{"compound": "D022 VPt3", "space_group": "I4/mmm", "system": "Fe substituting for Pt (site 2 of 2), 1 in 24", "method": "HSE", "remark": "doubtful", "ΔE_sub [eV]": 0.0}
{"compound": "Pt₃Al", "space_group": "P4/mbm", "system": "Nb_{Pt} (site 3 of 3), 1 in 24", "method": "HSE", "ΔE_sub [eV]": -1.0}
{"compound": "Be₂Cd₂Zn₃S₇", "space_group": "Cm", "system": "In_{Cd} (site 2 of 2), 1 in 6", "method": "HSE", "remark": "doubtful: it includes the strain energy of another functional's geometry", "ΔE_sub [eV]": 1.5}
{"compound": "Sc4RhNi2Zn", "space_group": "R-3m", "system": "Ru substituting for Rh, 1 in 4", "method": "PET-OMAD-S (machine-learned potential)", "ΔE_sub [eV]": 0.7}